DFT results

In1 O7 Sc1 Si2 (C2), neutral oxygen vacancy (site 3 of 4), 33-atom supercell, referenced to the pure elements
functional: LDA
remark: doubtful: it includes the strain energy of another functional's geometry
formation energy: 5.94 eV

manganese sulfide MnS (R$\bar{3}$m), neutral sulfur vacancy, in the sulfur-rich limit, using a cell of 28 atoms
functional: r2SCAN+rVV10
remark: doubtful: it includes the strain energy of another functional's geometry
formation energy: 4.23 eV

ilmenite-type LiNbO$_{3}$, neutral niobium antisite on the lithium site, 40-atom supercell, referenced to the pure elements
functional: PBEsol
formation energy: 2.54 eV

TlInTe5 (I-4), neutral Te vacancy (4-fold site), 28-atom cell, from the pure elements
functional: PBEsol
formation energy: 1.60 eV

As1 Ga2 Sb1 (P3m1), neutral antimony vacancy (site 1 of 3), 36-atom supercell, referenced to the pure elements
functional: PBE
remark: doubtful
formation energy: 2.31 eV

Nb1 O8 Sc1 Si2 (I$\bar{4}$m2), neutral silicon vacancy (site 2 of 2), 36-atom supercell, referenced to the pure elements
functional: PBEsol
formation energy: 11.44 eV

Ge1 O8 Si3 (P1), neutral germanium antisite on the silicon site (site 2 of 3), 24-atom supercell, referenced to the pure elements
functional: PBEsol
formation energy: 3.65 eV

cadmium indium aluminum oxide CdInAlO$_{4}$ (R3m), neutral oxygen vacancy (site 3 of 4), 28-atom supercell, referenced to the pure elements
functional: WC
remark: doubtful: it includes the strain energy of another functional's geometry
formation energy: 5.29 eV

HfSn3O8 (Pmmm), neutral Sn vacancy (site 3 of 3), 24-atom cell, from the pure elements
functional: PBEsol
formation energy: 12.63 eV

Ge5 Si2 Sn1 (R3m), neutral silicon antisite on the germanium site (site 4 of 5), 32-atom supercell, referenced to the pure elements
functional: PET-OMat-S (machine-learned potential)
formation energy: 0.07 eV

hafnium zirconium titanium oxide HfZrTi$_{2}$O$_{8}$ (Pm), neutral zirconium antisite on the titanium site (site 1 of 2), 24-atom supercell, referenced to the pure elements
functional: MACE-MPA-0 (machine-learned potential)
remark: doubtful
formation energy: -0.42 eV

Fe2TeSO8F2 (C2), neutral O interstitial, 28-atom cell, from the pure elements
functional: r2SCAN
remark: doubtful: it includes the strain energy of another functional's geometry
formation energy: 2.04 eV